NH2* → NH* + H* on Ir(111) at a NH precoverage of 5.8 nm⁻², slab area 1.03 × 10⁻¹⁴ cm² per cell
functional: harmonic transition-state theory on optB88-vdW//rev-vdW-DF2
remark: the same calculation in rev-vdW-DF2 missed its lab check on clean surfaces' barriers
log10 of the forward rate coefficient in s⁻¹ at 200 °C: 1.8
log10 of the forward rate coefficient in s⁻¹ at 300 °C: 3.8
log10 of the forward rate coefficient in s⁻¹ at 400 °C: 5.3
log10(k_rev/s⁻¹) at 300 °C, per site at unit coverages: 3.0

OH* → H* + O* on Al/Ir-terminated IrAl(110)
functional: harmonic transition-state theory on RPBE//rev-vdW-DF2
log10 of the forward rate coefficient in s⁻¹ at 200 °C: 4.6
log10 of the forward rate coefficient in s⁻¹ at 300 °C: 6.1
log10 of the forward rate coefficient in s⁻¹ at 400 °C: 7.1
log10(k_rev/s⁻¹) at 300 °C, per site at unit coverages: 1.8

the reaction CHOH* → HCO* + H* on Ni-terminated δ-Ni2Si(100) (axes b < a < c)
functional: harmonic transition-state theory on RPBE//rev-vdW-DF2
log10 of the forward rate coefficient in s⁻¹ at 200 °C: 9.8
log10 of the forward rate coefficient in s⁻¹ at 300 °C: 10.4
log10 of the forward rate coefficient in s⁻¹ at 400 °C: 10.8
log10(k_rev/s⁻¹) at 300 °C, per site at unit coverages: 5.7

the reaction CH3CH2I* → CH2CH2I* + H* on Rh(111)
functional: harmonic transition-state theory on RPBE//rev-vdW-DF2
remark: a reactant or product has no intact minimum; further bonds break past the saddle
log10 of the forward rate coefficient in s⁻¹ at 200 °C: 11.1
log10 of the forward rate coefficient in s⁻¹ at 300 °C: 11.4
log10 of the forward rate coefficient in s⁻¹ at 400 °C: 11.7
log10 of the reaction probability per gas-surface collision at 300 °C: -2.4

reaction CHNH2(a) → CNH2(a) + H(a) on PtSi(011), Si termination, b < a < c axis convention
functional: harmonic transition-state theory on rev-vdW-DF2
remark: this method missed its lab check on barriers
log10 of the forward rate coefficient in s⁻¹ at 200 °C: -3.3
log10 of the forward rate coefficient in s⁻¹ at 300 °C: -0.5
log10 of the forward rate coefficient in s⁻¹ at 400 °C: 1.5

elementary step Al(C2H5)2* + RuCl2(CO)3* → Al(C2H5)2Cl* + RuCl(CO)3* on Al-terminated RuAl(100)
functional: harmonic transition-state theory on optB88-vdW//rev-vdW-DF2
remark: the same calculation in rev-vdW-DF2 missed its lab check on barriers; close to its periodic image, so may depend on the cell's size; no saddle, as the path falls straight to the products
log10 of the forward rate coefficient in s⁻¹ per surface site at 200 °C, for unit coverages of the reactants: 7.7
log10 of the forward rate coefficient in s⁻¹ per surface site at 300 °C, for unit coverages of the reactants: 8.2
log10 of the forward rate coefficient in s⁻¹ per surface site at 400 °C, for unit coverages of the reactants: 8.6
log10(k_rev/s⁻¹) at 300 °C, per site at unit coverages: -0.9

the reaction CH3C(CH2)N* → CH2C(CH2)N* + H* on Si-terminated NiSi2(111)
functional: harmonic transition-state theory on RPBE//rev-vdW-DF2
log10 of the forward rate coefficient in s⁻¹ at 200 °C: 2.1
log10 of the forward rate coefficient in s⁻¹ at 300 °C: 3.9
log10 of the forward rate coefficient in s⁻¹ at 400 °C: 5.2
log10(k_rev/s⁻¹) at 300 °C, per site at unit coverages: 3.9

*CH2C(O)CC(C)O + *O → *CHC(O)CC(C)O + *OH on Mo(321)
functional: harmonic transition-state theory on optB88-vdW//rev-vdW-DF2
remark: the same calculation in rev-vdW-DF2 missed its lab check on barriers
log10 of the forward rate coefficient in s⁻¹ per surface site at 200 °C, for unit coverages of the reactants: 1.3
log10 of the forward rate coefficient in s⁻¹ per surface site at 300 °C, for unit coverages of the reactants: 3.3
log10 of the forward rate coefficient in s⁻¹ per surface site at 400 °C, for unit coverages of the reactants: 4.8
log10(k_rev/s⁻¹) at 300 °C, per site at unit coverages: 4.6